Simulation summary

Calculations on S substituting for Co at the coincidence interface of Si-terminated CoSi2(111) with β-Si3N4(0001) (Γ = 1/0.49 atoms/nm², 4:1 interface supercell, twisted by 0°, Si3N4 lattice strained -1.2% and -1.2%) with DFT-PBEsol (remark: not checked against measurements; an idealized interface, with no sites tried inside the Si3N4) yield a segregation energy from a substitutional site in bulk CoSi2 (negative if bound) (most stable site) of -0.71 eV.

With DFT-r2SCAN, we obtain for S substituting for Co at the Σ9 (221)[1-10] symmetric tilt grain boundary in fluorite CoSi2 (one solute per 1.27 nm² of boundary area) (remark: not checked against measurements) a segregation energy from a substitutional site in bulk CoSi2 (negative if bound) (most stable site) of 0.02 eV.

With RPBE, we obtain for Si substituting for Co at the coincidence interface of Si-terminated CoSi2(111) with N-terminated WC-type TaN(0001) (one antisite atom per 0.86 nm², matched at 7:12 surface cells, rotated by 10.9°, TaN strained by -2.2% and -2.2%) (remark: not checked against measurements; an idealized interface, with no sites tried inside the TaN; a lower structure may exist; the clean interface may be only metastable) a segregation energy from a substitutional site in bulk CoSi2 (negative if bound) (most stable site) of -1.01 eV.